DFT results

[r²SCAN] Mn3Cu2IrSi6 (C2/m): electronic density of states near the Fermi level (within about 0.4 eV) = 0.457 states/eV per atom, polycrystalline shear modulus in the Voigt-Reuss-Hill approximation = 61.89 GPa, polycrystalline Young's modulus (Hill) = 169.6 GPa, Poisson's ratio (Hill) = 0.370, aggregate compressional wave velocity VP = 6.168 km/s, S-wave velocity of the polycrystalline material = 2.802 km/s
[r²SCAN] CaMn3SiGe3O12 (R-3), fixed CaCu3SiGe3O12 cell: magnetic moment per atom = 0.75 μB/atom